Q: What does DFT-PBEsol give for AlCdInO$_{4}$ (Imma, No. 74) (remark: doubtful)?
A: The harmonic average of the effective mass of holes over crystal directions is 1.434 m_e.

Task: estimate the WC result for PbSSe$_{4}$Zn$_{4}$ (I$\bar{4}$m2, No. 119) (remark: doubtful).
Answer: harmonic average of the effective mass of holes over crystal directions 0.865 m_e

Task: estimate the r²SCAN+D3(BJ)-ATM result for Ag$_{2}$O$_{4}$SiZn (I$\bar{4}$2m, No. 121) (remark: doubtful).
Answer: harmonic average of the effective mass of holes over crystal directions 2.237 m_e

Task: estimate the DFT (r2SCAN) result for BaSrMgTe3 (Cmcm).
Answer: harmonic average of the effective mass of holes over crystal directions 0.537 m_e

Task: estimate the AM05 result for FrK2I2Cl (Cm) (remark: doubtful).
Answer: harmonic average of the effective mass of holes over crystal directions 1.869 m_e

Task: estimate the DFT (LDA) result for CaCl$_{2}$O$_{4}$Sb$_{2}$Sr (Amm2, No. 38) (remark: doubtful).
Answer: harmonic average of the effective mass of holes over crystal directions 1.703 m_e

Task: estimate the WC result for Cd$_{2}$PbS$_{2}$Te (Imm2, No. 44).
Answer: harmonic average of the effective mass of holes over crystal directions 0.810 m_e

Task: estimate the DFT (r2SCAN) result for Ba2HFI2 (P-4m2) (remark: doubtful).
Answer: harmonic average of the effective mass of holes over crystal directions 1.692 m_e

Task: estimate the AM05 result for AcBaGaO$_{4}$ (I4mm, No. 107).
Answer: harmonic average of the effective mass of holes over crystal directions 1.315 m_e

Q: What does TASK give for Ba$_{2}$GaO$_{6}$Ta (Fm$\bar{3}$m, No. 225) (remark: doubtful)?
A: The harmonic average of the effective mass of holes over crystal directions is 1.321 m_e.

Task: estimate the r²SCAN+rVV10 result for CoO$_{6}$P$_{2}$ (P$\bar{3}$1m, No. 162) (remark: not the ground state; doubtful).
Answer: harmonic average of the effective mass of holes over crystal directions 6.419 m_e

Q: What does DFT (r2SCAN) give for Ca$_{6}$SSe$_{4}$ (C2, No. 5) (remark: doubtful)?
A: The harmonic average of the effective mass of holes over crystal directions is 2.160 m_e.